Simulation summary

RuO(EtCp) adsorbed on Ru(10-11) by RPBE//rev-vdW-DF2 (remark: the same calculation in rev-vdW-DF2 missed its lab check) -> formation energy ΔEf with respect to solid ruthenium and gaseous CH₄, H₂O and H₂ 7.40 eV